- Y2Ir3PtSi4 [P-4m2]: LDA average DOS within approximately ±0.4 eV of the Fermi level 0.473 states/eV per atom
- La5OSi3 [P63/mcm]: TASK (remark: doubtful: the run may have ended in a false, metastable or unconverged electronic or spin state) average DOS within approximately ±0.4 eV of the Fermi level 0.430 states/eV per atom